| Formula | Symmetry | System | Method | Result |
|---|---|---|---|---|
| rhombohedral HfNa2TeO6 | R-3 | - | DFT-PBEsol | electron band mass 0.53 m_e |
| pyrophanite (manganese metatitanate) | - | - | DFT-HSE06 | net magnetic moment μ 0.0 μ_B/atom |
| Au3AsSe4 | I-42m | - | DFT (LDA) | theoretical band-gap energy 0.0 eV |
| trigonal Al2GaP3 | P3m1 | -2.4% isotropic strain within the (0001) plane | GFN1-xTB (tight binding) | atomic volume 21 Å³/atom |